DFT results

With r2SCAN, we obtain for Ba2MgAu (P3m1) a phonon-limited in-plane resistivity ρab at room temperature of 89.85 micro-ohm cm, an e-ph resistivity at room temperature (I ∥ c) of 81.96 micro-ohm cm, an electron-phonon coupling strength λ of 0.494 and an electronic mean free path ℓ at room temperature of 2.956 nm. With MS-PBEl, we obtain for TaVPt6 (Cmmm) (+2.4% isotropic strain within the (001) plane) a density of states N(E) averaged over approximately EF ± 0.2 eV of 0.597 states/eV per atom, a spin polarization ratio near the Fermi energy of 23.69 %, a maximum local spin moment of 1.389 Bohr magnetons, a total energy per atom referenced to zero strain of 27.45 meV per atom and a direction-averaged in-plane stress σip (positive for tension) of 11.94 GPa. Calculations on Ni2AuCu (P4/mmm) with r2SCAN-L yield a net magnetization of 0.21 Bohr magnetons per atom. Calculations on VRuCoPt (P-1) with PET-OMat-S (machine-learned potential) yield an atomic volume of 13.1 Å³ per atom. With MVS, we obtain for MgInGa4S8 (F-43m) (ε_[111] = -2%, uniaxial) a density of states N(E) averaged over approximately EF ± 0.4 eV of 0.172 states/eV per atom. Calculations on Mn2FeSn (F-43m) with MS-B86bl yield a density of states N(E) averaged over approximately EF ± 0.2 eV of 1.074 states/eV per atom, a mean carrier speed at the Fermi energy of 2.499 10⁵ m/s, a spin polarization ratio near the Fermi energy of -50.60 % and a maximum local spin moment of 3.490 Bohr magnetons. Calculations on SrMgNI (P63mc) with PET-OMAD-S (machine-learned potential) yield a softest optical mode frequency at q = 0 (negative if unstable) of 37.97 1/cm. With PBEsol, we obtain for KTlGeCl5Br (Imm2) (in the RbTlGeCl5Br lattice) a relative permittivity εr (electronic contribution, averaged over directions) of 3.713 and a zero-frequency electronic refractive index (directional average) of 1.927. Calculations on ordered Mg0.75Hg0.25S (Cmmm) with HSE06 yield an enthalpy of formation of -1.16 eV atom⁻¹. Calculations on SnGe (P-3m1) (+1.6% biaxial strain in the (0001) plane, other dimensions held) with PBEsol yield a density of states N(E) averaged over approximately EF ± 0.2 eV of 0.241 states/eV per atom, a mean carrier speed at the Fermi energy of 4.076 10⁵ m/s, a total energy per atom referenced to zero strain of 4.812 meV per atom and a direction-averaged in-plane stress σip (positive for tension) of 1.619 GPa. Calculations on RuCoGaGe (F-43m) with HSE06 (remark: doubtful: it includes the strain energy of another functional's geometry) yield an enthalpy of formation of -0.18 eV atom⁻¹. With AK13, we obtain for InGa3AlN5 (R3m) a directionally averaged hole effective mass (harmonic mean) of 0.686 m₀. With PBEsol, we obtain for Ta8Ge3C (P422) an atomic volume of 15.6 Å³ per atom. With HSE06, we obtain for cubic manganese hexafluorozirconate (-0.5% isotropic strain within the (001) plane) a net magnetization of 0.62 Bohr magnetons per atom. Calculations on TiSiC2 (P63mc) with PBEsol yield a softest optical mode frequency at q = 0 (negative if unstable) of 102.8 1/cm. With r2SCAN, we obtain for LaLu3N2Se2F2 (Cm) (-1% isotropic strain within the (010) plane) a lattice parameter a of 13.13 Å, a b-axis length of 3.827 Å, a unit-cell parameter c of 9.457 Å, a density ρ of 7.915 g/cm³, a mean nearest-neighbor separation of 2.369 Å and a distance from nitrogen to the closest atom in its first coordination shell of 2.159 Å.